Relaxed structures from a DFT study of a Ga vacancy near the interface of Al2SiO5 on GaN(0001)

They can include metastable forms and reference structures, such as a clean host or a free molecule. Learned potentials proposed many of the starting structures, and made any amorphous part.

A periodic cell (Al30Ga74H4N75O76Si15, charge -1), relaxed in r2SCAN:
274
Lattice="11.4785 0 0 -0.4415 11.47 0 0.5053 -0.5656 23.5528" pbc="T T T"
N 3.593 0.924 0.02
N 7.244 8.609 0.027
N 1 10.136 0.03
N 0.474 1.663 0.054
N 2.7 3.963 0.076
N 8.082 5.553 0.063
N 10.288 7.846 0.051
N 9.389 10.874 0.068
Ga 8.464 0.725 0.499
Ga 5.389 1.496 0.496
Ga 7.577 3.734 0.544
Ga 3.645 7.534 0.535
Ga 10.693 3.003 0.649
Ga 4.513 4.517 0.576
Ga 1.421 5.294 0.626
Ga 9.882 6.005 0.607
Ga 6.702 6.828 0.614
Ga 5.853 9.834 0.554
Ga 2.824 10.555 0.589
Ga 2.25 2.192 0.687
Ga 0.59 8.331 0.652
Ga 8.943 9.082 0.714
Ga -0.324 11.379 0.718
N 8.479 0.688 2.475
N 5.402 1.448 2.47
N 7.605 3.739 2.501
N 4.516 4.5 2.538
N 3.623 7.562 2.52
N 5.854 9.887 2.509
N 2.763 10.62 2.545
N 2.3 2.192 2.607
N 10.698 2.98 2.589
N 1.432 5.294 2.568
N 9.836 6.04 2.558
N 6.73 6.812 2.563
N 0.569 8.334 2.58
N 8.958 9.101 2.625
N -0.336 11.378 2.631
Ga 6.721 0.189 3.169
Ga 3.652 0.925 3.2
Ga 8.916 2.469 3.175
Ga 5.839 3.232 3.161
Ga 2.758 4 3.194
Ga 11.15 4.769 3.218
Ga 8.053 5.526 3.172
Ga 4.954 6.289 3.168
Ga 1.891 7.06 3.229
Ga 10.281 7.816 3.233
Ga 7.163 8.599 3.193
Ga 4.089 9.342 3.171
Ga 1.014 10.113 3.24
Ga 9.358 10.896 3.226
Ga 0.538 1.701 3.254
N 6.728 0.191 5.125
N 8.932 2.464 5.127
N 5.842 3.236 5.107
N 2.746 3.993 5.138
N 8.058 5.518 5.114
N 4.956 6.295 5.114
N 7.165 8.61 5.127
N 4.086 9.358 5.119
N 3.64 0.933 5.154
N 0.548 1.695 5.194
N 11.149 4.76 5.158
N 1.874 7.057 5.16
N 10.276 7.828 5.176
N 1.001 10.117 5.184
N 9.375 10.892 5.166
Ga 11.585 -0.093 5.832
Ga 8.49 0.691 5.794
Ga 5.401 1.468 5.785
Ga 2.325 2.218 5.819
Ga 10.695 2.978 5.791
Ga 7.601 3.741 5.764
Ga 4.519 4.526 5.795
Ga 1.442 5.272 5.799
Ga 9.815 6.034 5.782
Ga 6.716 6.808 5.767
Ga 3.66 7.566 5.802
Ga 0.571 8.332 5.837
Ga 8.926 9.096 5.798
Ga 5.838 9.869 5.784
Ga 2.773 10.613 5.826
N 6.9 6.865 7.628
N 8.508 0.691 7.743
N 5.399 1.457 7.729
N 10.702 2.972 7.741
N 7.61 3.728 7.715
N 4.464 4.354 7.672
N 1.438 5.27 7.747
N 9.849 6.025 7.721
N 3.537 7.687 7.671
N 8.953 9.113 7.747
N 5.84 9.879 7.737
N 11.579 -0.1 7.794
N 2.299 2.193 7.784
N 0.567 8.349 7.788
N 2.76 10.627 7.787
Ga 6.727 0.194 8.348
Ga 8.031 5.535 8.305
Ga 3.654 0.935 8.407
Ga 0.527 1.692 8.396
Ga 8.937 2.478 8.374
Ga 5.826 3.28 8.373
Ga 2.776 4.022 8.405
Ga 11.164 4.754 8.364
Ga 1.933 7.04 8.407
Ga 10.268 7.815 8.359
Ga 7.153 8.57 8.358
Ga 4.098 9.305 8.436
Ga 9.359 10.872 8.425
Ga 1.006 10.128 8.467
N 8.073 5.537 10.231
N 6.714 0.216 10.274
N 8.946 2.488 10.339
N 5.815 3.248 10.318
N 11.169 4.751 10.319
N 1.89 7.052 10.341
N 10.297 7.806 10.298
N 7.148 8.564 10.3
N 3.639 0.913 10.38
N 0.497 1.684 10.364
N 2.73 3.989 10.372
N 4.071 9.299 10.387
N 9.309 10.856 10.405
N 0.98 10.165 10.487
N 4.914 6.241 10.588
Ga 9.822 6.034 10.849
Ga 6.686 6.76 10.845
Ga 5.404 1.457 10.937
Ga 2.284 2.195 10.886
Ga 7.589 3.794 10.851
Ga 0.571 8.317 10.939
Ga 5.847 9.868 10.898
Ga 11.486 -0.075 11.046
Ga 8.44 0.711 10.96
Ga 10.697 3.002 10.976
Ga 4.495 4.495 11.044
Ga 1.44 5.297 10.965
Ga 8.904 9.01 11.005
Ga 3.638 7.519 11.139
Ga 2.819 10.588 11.105
H 9.064 8.697 12.494
O 6.002 10.331 12.614
O 7.565 3.835 12.705
O 9.802 5.672 12.706
O 6.91 6.455 12.669
O 8.342 1.084 12.837
O 5.448 1.808 12.806
O 2.227 2.064 12.754
O 0.888 8.188 12.759
O 11.08 0.363 12.91
O 11.1 3.152 12.892
O 4.12 4.127 12.942
O 1.198 5.451 12.88
O 3.299 10.477 12.883
O 3.529 7.179 12.961
Al 7.103 2.263 13.405
Al 0.609 1.767 13.513
Al 11.148 4.829 13.485
Al 8.198 5.433 13.498
Al 3.859 2.243 13.607
Al 2.145 6.652 13.826
Al 9.498 0.18 13.884
O 8.13 10.094 14.025
Si 6.443 10.076 14.102
Si 0.533 8.829 14.191
Al 6.358 7.047 14.262
O 1.331 10.208 14.445
Si 2.865 10.807 14.38
Si 4.272 4.752 14.457
O 10.486 8.911 14.537
O 8.131 7.034 14.648
O 5.949 8.648 14.649
O 3.452 0.905 14.674
O 5.558 5.6 14.816
O 8.737 4.477 14.882
Al 8.822 8.638 14.864
O 7.101 2.397 15.08
O 2.948 5.504 15.123
O 1.138 7.545 15.096
O 6.463 -0.28 15.163
O 0.773 1.722 15.192
O 4.096 3.246 15.164
O 11.187 5.24 15.269
O 9.718 0.747 15.469
O 3.544 10.278 15.846
Si 9.753 4.754 16.025
Al 0.085 6.754 16.441
O 8.615 9.232 16.44
Al 5.599 -0.377 16.649
Al 1.05 0.812 16.569
Si 6.658 2.438 16.572
Al 3.616 2.39 16.751
O 10.094 3.361 16.848
O 5.297 1.514 16.851
O 0.745 10.566 16.878
Al 9.483 1.385 17.004
O 1.764 3.507 16.962
Al 2.772 5.037 16.973
O 9.692 6.107 16.962
O 6.586 3.893 17.215
O 2.671 0.971 17.312
O 1.455 6.178 17.424
O 11.146 8.135 17.435
Al 2.644 10.633 17.392
O 7.765 1.61 17.521
Al 11.706 3.237 17.691
O 3.885 6.609 17.696
O 6.705 6.784 17.734
O 3.989 3.874 17.77
Si 8.133 9.706 17.848
O 6.52 10.134 17.765
O 11.3 1.388 17.879
Si 0.378 9.42 17.983
O 9.349 -0.276 18.248
Al 8.426 6.738 18.229
O 2.015 9.055 18.199
O 4.196 10.804 18.219
Al 2.404 7.323 18.448
Si 5.315 6.899 18.524
Al 5.55 4.077 18.597
O 8.426 8.446 18.84
O 11.311 4.105 19.144
Al 5.43 10.066 19.219
O 11.233 10.2 19.215
Al 10.74 0.156 19.252
O 8.818 5.308 19.272
O 4.959 8.305 19.277
Al 7.541 1.725 19.378
O 9.166 2.54 19.424
O 5.379 5.582 19.549
O 6.203 2.815 19.634
Si 9.757 4.085 19.652
O 7.079 0.084 19.962
O 2.065 6.957 20.054
O 10.683 0.902 20.904
O 5.352 10.021 21.08
O 1.747 -0.374 21.291
O 7.675 1.975 21.334
O 1.419 2.563 21.296
O 10.122 3.804 21.279
O 2.33 4.723 21.3
O 9.393 7.307 21.285
O 6.361 7.493 21.332
O 2.933 9.044 21.349
O 8.044 9.862 21.329
O 4.613 2.612 21.404
O 0.241 8.641 21.441
Al 9.441 2.137 21.544
Si 6.246 2.932 21.509
O 6.706 4.474 21.49
Al 5.678 5.871 21.502
O 0.267 6.012 21.455
Si 2.432 6.349 21.493
O 4.06 6.677 21.492
Al 4.612 8.434 21.522
Si 6.756 10.805 21.474
Al 0.462 4.228 21.567
Al 7.935 8.143 21.68
Al 0.835 0.987 21.754
Al 3.052 3.201 21.786
Si 10.876 7.311 21.849
Si 1.525 9.589 21.809
H 4.049 0.36 22.553
H 8.552 5 22.596
H 9.899 10.234 22.602
N 7.183 -0.338 23.244
N 9.473 1.931 23.43
N 6.319 2.691 23.406
N 2.318 6.521 23.358
N 11.697 4.166 23.504
N 5.48 5.716 23.515
N 4.634 8.736 23.483

A periodic cell (Al30Ga74H4N75O76Si15, charge +1), relaxed in r2SCAN:
274
Lattice="11.4785 0 0 -0.4415 11.47 0 0.5053 -0.5656 23.5528" pbc="T T T"
N 3.587 0.925 0.036
N 7.242 8.615 0.038
N 0.996 10.136 0.046
N 0.469 1.664 0.069
N 2.691 3.962 0.082
N 8.08 5.551 0.072
N 10.283 7.847 0.067
N 9.385 10.873 0.086
Ga 8.459 0.724 0.5
Ga 5.385 1.493 0.495
Ga 7.572 3.733 0.543
Ga 3.633 7.54 0.51
Ga 4.505 4.509 0.557
Ga 1.416 5.295 0.625
Ga 9.88 6.005 0.608
Ga 6.706 6.831 0.597
Ga 5.849 9.837 0.555
Ga 2.819 10.555 0.589
Ga 2.243 2.193 0.691
Ga 10.687 3.005 0.651
Ga 0.585 8.332 0.657
Ga 8.939 9.082 0.723
Ga -0.328 11.38 0.725
N 8.473 0.685 2.49
N 5.396 1.444 2.485
N 7.599 3.74 2.518
N 4.506 4.486 2.529
N 3.606 7.569 2.509
N 5.848 9.882 2.532
N 2.294 2.191 2.623
N 10.693 2.979 2.604
N 1.427 5.293 2.587
N 9.829 6.039 2.574
N 6.736 6.814 2.557
N 0.562 8.332 2.597
N 8.95 9.099 2.646
N 2.758 10.618 2.561
N -0.343 11.377 2.648
Ga 5.832 3.23 3.149
Ga 4.946 6.289 3.075
Ga 6.715 0.189 3.169
Ga 3.646 0.922 3.199
Ga 8.912 2.466 3.172
Ga 2.753 3.996 3.186
Ga 11.142 4.767 3.216
Ga 8.047 5.527 3.165
Ga 1.887 7.061 3.223
Ga 10.277 7.815 3.235
Ga 7.158 8.594 3.191
Ga 4.081 9.338 3.163
Ga 1.006 10.113 3.24
Ga 9.352 10.895 3.231
Ga 0.532 1.7 3.257
N 4.946 6.292 5.01
N 6.716 0.191 5.142
N 8.924 2.463 5.136
N 5.827 3.246 5.124
N 8.036 5.53 5.139
N 4.077 9.336 5.146
N 3.634 0.924 5.17
N 0.547 1.695 5.214
N 2.755 3.996 5.165
N 11.138 4.763 5.173
N 1.886 7.057 5.186
N 10.277 7.826 5.194
N 7.152 8.586 5.162
N 0.994 10.115 5.198
N 9.365 10.882 5.187
Ga 4.524 4.566 5.706
Ga 6.659 6.787 5.688
Ga 3.685 7.529 5.729
Ga 11.578 -0.095 5.837
Ga 8.484 0.689 5.795
Ga 5.39 1.473 5.779
Ga 2.325 2.215 5.817
Ga 10.688 2.975 5.789
Ga 7.597 3.737 5.755
Ga 1.429 5.269 5.79
Ga 9.802 6.037 5.779
Ga 0.572 8.332 5.831
Ga 8.92 9.087 5.798
Ga 5.831 9.872 5.778
Ga 2.765 10.604 5.82
N 8.495 0.683 7.749
N 5.37 1.548 7.736
N 10.695 2.975 7.743
N 7.594 3.736 7.713
N 4.588 4.862 7.689
N 1.418 5.272 7.746
N 9.748 6.039 7.731
N 6.376 6.708 7.661
N 3.898 7.32 7.705
N 5.823 9.887 7.74
N 11.574 -0.111 7.811
N 2.358 2.252 7.799
N 0.634 8.313 7.798
N 8.882 9.036 7.765
N 2.789 10.551 7.799
N 4.963 6.298 8.178
Ga 6.705 0.235 8.346
Ga 7.944 5.532 8.318
Ga 3.656 0.909 8.415
Ga 0.539 1.708 8.399
Ga 8.933 2.471 8.378
Ga 5.815 3.361 8.372
Ga 2.792 4.092 8.415
Ga 11.116 4.763 8.364
Ga 1.976 6.998 8.405
Ga 10.284 7.803 8.367
Ga 7.066 8.536 8.368
Ga 4.129 9.244 8.435
Ga 9.329 10.841 8.434
Ga 1.007 10.118 8.48
N 7.977 5.573 10.237
N 6.688 0.238 10.268
N 8.935 2.49 10.337
N 5.775 3.338 10.308
N 11.141 4.767 10.312
N 1.956 7.038 10.335
N 10.306 7.803 10.302
N 7.056 8.484 10.294
N 3.637 0.901 10.381
N 0.512 1.7 10.358
N 2.792 4.062 10.372
N 4.075 9.229 10.382
N 9.283 10.824 10.416
N 0.979 10.159 10.487
Ga 5.387 1.506 10.93
Ga 2.31 2.231 10.879
Ga 7.582 3.794 10.859
Ga 9.774 6.044 10.855
Ga 6.512 6.697 10.943
Ga 0.588 8.31 10.944
Ga 5.835 9.88 10.9
Ga 11.478 -0.071 11.048
Ga 8.426 0.705 10.973
Ga 10.691 3.004 10.983
Ga 1.418 5.295 10.979
Ga 8.858 8.966 11.001
Ga 4.542 4.674 11.121
Ga 2.812 10.571 11.117
Ga 3.654 7.498 11.215
H 8.909 8.575 12.475
O 6.032 10.341 12.6
O 2.238 2.126 12.735
O 7.564 3.84 12.702
O 9.776 5.676 12.695
O 6.84 6.427 12.724
O 0.956 8.162 12.743
O 8.349 1.09 12.835
O 5.457 1.837 12.782
O 11.091 0.381 12.893
O 11.092 3.16 12.879
O 1.18 5.445 12.874
O 3.323 10.36 12.866
O 4.163 4.179 12.958
O 3.566 7.09 12.98
Al 7.111 2.266 13.413
Al 0.624 1.788 13.508
Al 11.12 4.832 13.498
Al 8.188 5.436 13.524
Al 3.868 2.25 13.606
Al 2.142 6.619 13.849
Al 9.513 0.188 13.889
O 8.15 10.098 14.008
Si 6.464 10.085 14.098
Si 0.549 8.813 14.169
Al 6.358 7.045 14.345
O 10.486 8.895 14.434
O 1.339 10.194 14.417
Si 2.884 10.766 14.355
Si 4.282 4.755 14.5
O 3.472 0.864 14.582
O 5.954 8.662 14.642
O 8.137 7.031 14.653
O 8.777 4.467 14.872
O 5.558 5.601 14.899
Al 8.841 8.639 14.857
O 6.48 -0.263 15.146
O 7.099 2.421 15.08
O 2.943 5.497 15.141
O 1.137 7.538 15.086
O 0.806 1.742 15.179
O 4.084 3.233 15.161
O 11.198 5.246 15.271
O 9.741 0.769 15.464
O 3.559 10.269 15.826
Si 9.77 4.752 16.041
O 8.641 9.257 16.422
Al 0.085 6.757 16.452
Al 5.619 -0.37 16.641
Al 1.067 0.84 16.567
Si 6.676 2.448 16.58
O 5.312 1.527 16.847
Al 3.638 2.413 16.788
O 10.113 3.372 16.874
O 0.758 10.589 16.859
Al 9.5 1.37 17.016
O 1.773 3.515 17.01
Al 2.772 5.051 17.009
O 9.698 6.112 16.964
O 6.616 3.901 17.226
O 2.699 0.981 17.283
O 1.452 6.193 17.437
O 11.145 8.167 17.394
Al 2.659 10.638 17.373
O 7.781 1.612 17.521
Al 11.714 3.247 17.738
O 3.884 6.618 17.706
O 6.704 6.796 17.725
O 6.533 10.139 17.748
O 4.017 3.899 17.772
Si 8.147 9.713 17.834
O 11.316 1.396 17.888
Si 0.386 9.439 17.961
O 9.367 -0.268 18.238
Al 8.425 6.742 18.231
O 2.021 9.067 18.181
O 4.211 10.808 18.2
Si 5.318 6.912 18.526
Al 2.406 7.343 18.456
Al 5.578 4.095 18.605
O 8.437 8.453 18.825
O 11.313 4.111 19.195
Al 5.442 10.078 19.212
O 11.25 10.205 19.207
Al 10.753 0.156 19.26
O 8.812 5.314 19.276
O 4.965 8.316 19.283
Al 7.543 1.723 19.379
O 9.162 2.545 19.447
O 6.205 2.817 19.64
O 5.393 5.598 19.555
Si 9.745 4.094 19.675
O 7.089 0.077 19.952
O 2.062 6.972 20.058
O 10.68 0.901 20.912
O 5.35 10.033 21.082
O 1.744 -0.369 21.308
O 7.663 1.958 21.345
O 1.411 2.565 21.306
O 10.101 3.815 21.304
O 2.327 4.725 21.301
O 9.388 7.303 21.299
O 6.357 7.499 21.346
O 8.045 9.866 21.341
O 4.609 2.609 21.415
O 2.929 9.048 21.364
Al 9.433 2.136 21.544
Si 6.241 2.927 21.507
O 6.698 4.472 21.501
Al 5.674 5.874 21.497
O 0.277 6.022 21.472
Si 2.419 6.352 21.494
O 4.053 6.68 21.505
Al 4.61 8.441 21.515
O 0.23 8.65 21.457
Si 6.756 10.81 21.474
Al 0.454 4.23 21.555
Al 7.934 8.148 21.686
Al 0.828 0.99 21.764
Al 3.046 3.201 21.785
Si 1.519 9.593 21.818
Si 10.873 7.316 21.858
H 4.04 0.36 22.568
H 8.559 4.99 22.604
H 9.897 10.23 22.619
N 7.18 -0.342 23.256
N 9.467 1.931 23.441
N 6.317 2.686 23.416
N 2.311 6.521 23.368
N 11.692 4.168 23.513
N 5.476 5.716 23.529
N 4.632 8.744 23.489

A periodic cell (Al30Ga74H4N75O76Si15, charge +1), relaxed in r2SCAN:
274
Lattice="11.4785 0 0 -0.4415 11.47 0 0.5053 -0.5656 23.5528" pbc="T T T"
N 3.589 0.935 0.022
N 7.242 8.618 0.024
N 0.997 10.142 0.027
N 0.474 1.668 0.059
N 2.694 3.969 0.072
N 8.081 5.555 0.066
N 10.282 7.85 0.054
N 9.387 10.875 0.074
Ga 8.461 0.725 0.486
Ga 5.386 1.498 0.485
Ga 7.576 3.735 0.529
Ga 4.506 4.516 0.549
Ga 3.625 7.553 0.486
Ga 5.849 9.84 0.539
Ga 10.692 3.01 0.634
Ga 1.416 5.301 0.61
Ga 9.884 6.007 0.591
Ga 6.706 6.838 0.585
Ga 0.584 8.34 0.639
Ga 2.819 10.563 0.567
Ga 2.247 2.2 0.679
Ga 8.938 9.084 0.708
Ga -0.325 11.383 0.71
N 8.475 0.685 2.474
N 5.4 1.45 2.475
N 7.609 3.736 2.505
N 4.51 4.497 2.53
N 3.584 7.595 2.472
N 5.849 9.887 2.517
N 2.752 10.635 2.535
N 2.298 2.203 2.615
N 10.699 2.982 2.587
N 1.428 5.296 2.572
N 9.83 6.04 2.562
N 6.733 6.817 2.555
N 0.553 8.343 2.573
N 8.944 9.101 2.636
N -0.342 11.383 2.633
Ga 4.915 6.327 3.039
Ga 5.844 3.233 3.126
Ga 8.051 5.521 3.142
Ga 4.071 9.355 3.147
Ga 6.719 0.192 3.156
Ga 3.647 0.929 3.185
Ga 0.535 1.702 3.239
Ga 8.925 2.459 3.152
Ga 2.751 4.007 3.169
Ga 11.146 4.768 3.203
Ga 1.875 7.074 3.207
Ga 10.277 7.819 3.218
Ga 7.153 8.601 3.174
Ga 1.01 10.116 3.226
Ga 9.356 10.898 3.211
N 4.878 6.369 4.965
N 6.726 0.197 5.131
N 8.955 2.439 5.114
N 5.853 3.254 5.113
N 8.037 5.511 5.131
N 1.843 7.066 5.143
N 4.069 9.384 5.101
N 3.638 0.946 5.153
N 0.561 1.697 5.196
N 2.77 4.013 5.18
N 11.142 4.757 5.162
N 10.262 7.825 5.173
N 7.141 8.579 5.177
N 0.996 10.118 5.18
N 9.371 10.876 5.166
Ga 4.544 4.613 5.581
Ga 6.623 6.775 5.571
Ga 7.643 3.696 5.746
Ga 11.587 -0.098 5.812
Ga 8.496 0.675 5.787
Ga 5.392 1.476 5.759
Ga 2.332 2.22 5.798
Ga 10.707 2.969 5.783
Ga 1.431 5.296 5.776
Ga 9.809 6.039 5.754
Ga 3.607 7.611 5.801
Ga 0.558 8.339 5.836
Ga 8.924 9.086 5.772
Ga 5.806 9.879 5.76
Ga 2.761 10.624 5.824
N 5.451 4.971 7.417
N 6.317 5.859 7.402
N 8.516 0.636 7.744
N 5.376 1.536 7.718
N 10.746 2.96 7.742
N 7.739 3.588 7.712
N 1.418 5.295 7.735
N 9.778 6.033 7.707
N 3.583 7.633 7.659
N 8.917 9.065 7.738
N 5.798 9.908 7.723
N 11.581 -0.111 7.785
N 2.337 2.226 7.782
N 0.536 8.344 7.788
N 2.755 10.653 7.788
Ga 6.706 0.251 8.346
Ga 8.091 5.364 8.348
Ga 3.659 0.925 8.437
Ga 0.532 1.658 8.409
Ga 9.025 2.382 8.409
Ga 5.975 3.238 8.416
Ga 11.111 4.765 8.368
Ga 1.97 7.083 8.399
Ga 10.271 7.804 8.383
Ga 4.041 9.259 8.425
Ga 9.388 10.859 8.439
Ga 2.425 3.95 8.547
Ga 7.194 8.912 8.478
Ga 1.012 10.115 8.469
N 8.06 5.523 10.228
N 6.703 0.214 10.264
N 5.813 3.25 10.317
N 11.158 4.746 10.315
N 1.881 7.05 10.333
N 10.284 7.798 10.31
N 7.124 8.545 10.299
N 3.64 0.905 10.395
N 0.503 1.672 10.365
N 8.96 2.459 10.361
N 2.709 3.984 10.404
N 4.049 9.283 10.381
N 9.304 10.827 10.413
N 4.897 6.225 10.46
N 0.973 10.163 10.485
Ga 2.285 2.16 10.934
Ga 7.604 3.771 10.889
Ga 9.815 6.032 10.877
Ga 6.627 6.719 10.863
Ga 0.574 8.314 10.945
Ga 5.787 9.869 10.92
Ga 8.431 0.681 10.995
Ga 5.398 1.451 10.963
Ga 10.705 2.993 11.007
Ga 1.412 5.332 11.014
Ga 8.904 8.987 11.039
Ga 11.484 -0.088 11.072
Ga 4.507 4.536 11.071
Ga 3.656 7.472 11.128
Ga 2.808 10.563 11.127
H 8.974 8.645 12.518
O 6.074 10.358 12.597
O 7.568 3.828 12.721
O 9.799 5.664 12.71
O 6.931 6.453 12.665
O 5.46 1.81 12.81
O 2.225 2.061 12.775
O 0.878 8.187 12.75
O 11.082 0.361 12.915
O 8.352 1.074 12.852
O 11.105 3.147 12.897
O 4.117 4.116 12.94
O 1.178 5.445 12.9
O 3.521 7.133 12.945
O 3.336 10.455 12.885
Al 7.114 2.252 13.431
Al 0.608 1.762 13.543
Al 11.13 4.819 13.527
Al 8.203 5.44 13.53
Al 3.866 2.236 13.63
Al 9.506 0.169 13.915
Al 2.155 6.637 13.85
Si 6.457 10.077 14.104
O 8.143 10.084 14.05
Si 0.535 8.825 14.188
Al 6.357 7.046 14.259
O 1.342 10.201 14.427
Si 2.88 10.789 14.384
Si 4.276 4.745 14.462
O 10.483 8.911 14.516
O 5.931 8.649 14.609
O 3.463 0.886 14.662
O 8.126 7.026 14.664
O 5.573 5.586 14.798
O 8.799 4.461 14.872
Al 8.833 8.625 14.896
O 7.118 2.409 15.096
O 2.957 5.498 15.133
O 1.141 7.545 15.091
O 6.464 -0.275 15.153
O 0.784 1.738 15.212
O 4.101 3.24 15.168
O 11.207 5.244 15.296
O 9.732 0.764 15.484
O 3.555 10.269 15.847
Si 9.771 4.756 16.055
Al 0.095 6.762 16.453
O 8.627 9.225 16.464
Al 1.066 0.837 16.596
Si 6.676 2.448 16.589
Al 5.611 -0.371 16.652
Al 3.639 2.401 16.781
O 5.315 1.524 16.857
O 10.109 3.377 16.896
O 0.755 10.585 16.872
Al 9.499 1.381 17.03
O 1.77 3.515 17.006
Al 2.778 5.045 16.995
O 9.691 6.119 16.97
O 6.61 3.906 17.224
O 2.692 0.982 17.319
O 1.462 6.189 17.432
O 11.151 8.154 17.42
Al 2.655 10.64 17.393
O 7.781 1.619 17.534
Al 0.239 3.25 17.747
O 3.891 6.621 17.701
O 6.705 6.802 17.737
O 4.012 3.892 17.773
O 6.526 10.14 17.762
O 11.311 1.398 17.906
Si 8.137 9.712 17.865
Si 0.386 9.434 17.974
Al 8.425 6.752 18.239
O 2.022 9.067 18.193
O 4.206 10.814 18.216
O 9.359 -0.269 18.256
Al 2.41 7.34 18.448
Si 5.317 6.915 18.53
Al 5.57 4.096 18.602
O 8.42 8.456 18.866
O 11.319 4.11 19.211
Al 5.436 10.082 19.22
O 11.244 10.201 19.216
Al 10.749 0.152 19.268
O 8.814 5.317 19.278
O 4.956 8.317 19.296
Al 7.543 1.728 19.384
O 9.164 2.547 19.456
O 6.208 2.825 19.641
O 5.387 5.597 19.556
Si 9.744 4.098 19.679
O 7.086 0.085 19.956
O 2.064 6.973 20.051
O 10.68 0.902 20.916
O 5.353 10.037 21.082
O 1.747 -0.365 21.293
O 7.662 1.963 21.347
O 1.415 2.567 21.294
O 10.097 3.821 21.308
O 2.328 4.726 21.289
O 9.389 7.302 21.289
O 6.359 7.499 21.336
O 2.93 9.053 21.348
O 8.049 9.877 21.341
O 4.611 2.611 21.412
O 0.232 8.651 21.445
Al 9.434 2.14 21.537
Si 6.242 2.933 21.501
Al 0.454 4.232 21.531
O 6.701 4.477 21.503
Al 5.675 5.877 21.489
O 0.276 6.023 21.459
Si 2.419 6.353 21.484
O 4.053 6.681 21.502
Al 4.611 8.442 21.493
Si 6.757 10.817 21.472
Al 7.936 8.153 21.664
Al 0.833 0.993 21.754
Al 3.047 3.205 21.774
Si 10.874 7.317 21.845
Si 1.521 9.596 21.8
H 4.045 0.378 22.553
H 8.557 4.996 22.597
H 9.899 10.232 22.608
N 7.181 -0.336 23.252
N 9.47 1.933 23.433
N 6.318 2.693 23.414
N 2.306 6.526 23.352
N 11.695 4.171 23.497
N 5.476 5.723 23.526
N 4.633 8.753 23.469
